We ran DFT-PBEsol on polar orthorhombic (Pca21) ZrO2 with Mg on 3.12% of the cation sites and compensating vacancies on 1.56% of the O sites (σ = 0, single SQS configuration, Zr31MgO63) (remark: not checked against measurements) and found that its Hill bulk modulus is 201 GPa and its Hill shear modulus is 97 GPa. We ran DFT-r2SCAN on amorphous indium zinc oxide (1:3 In:Zn) with one O replaced by F (O site originally coordinated by three Zn (1.93, 1.96, 2.19 Å) and one In (2.17 Å)) (remark: a learned potential made the glass; not checked against measurements; one site in one model) and found that its reaction energy of filling the O vacancy (negative if favourable) (from ½F2, charge 0 when empty and +1 when filled, Fermi level at the conduction band minimum) is -5.32 eV and its reaction energy of filling the O vacancy (negative if favourable) (from ½F2, charge +2 when empty and +1 when filled, Fermi level at the conduction band minimum) is -4.21 eV. When the reaction O-H* + Hf(MeCp)2Me(OMe) → O-Hf(MeCp)2(OMe)* + CH4 (Hf(MeCp)2Me(OMe) = methoxo(methyl)bis(methylcyclopentadienyl)hafnium) on amorphous TiO2 film surface with an areal OH density of 4.1/nm² (cell footprint 1.46 nm², gas pressure set to 10 Pa) is calculated with transition-state theory on r²SCAN+rVV10 (remark: this method missed its lab check on sticking probabilities; one patch of a glass that a learned potential made), the log10 of the net rate per site in s⁻¹, ignoring competing reactions (150 °C) is 4.1, the log10 of the net rate per site in s⁻¹, ignoring competing reactions (250 °C) is 4.1, the log10 of the net rate per site in s⁻¹, ignoring competing reactions (350 °C) is 3.9 and the log10 of the net rate per site in s⁻¹, ignoring competing reactions (450 °C) is 3.1. When an ordered monolayer of the carboxylic acid C7H6O2 (R-COOH → RCOO* + ½ H2, R = phenyl) on bare W(110) substrate (4.04 molecules per square nanometre, with 2 in the computational cell) is calculated with rev-vdW-DF2 (remark: this kind of calculation missed its lab check; such tilts were far too large), the mean tilt of the tails from the surface normal is 11 degrees.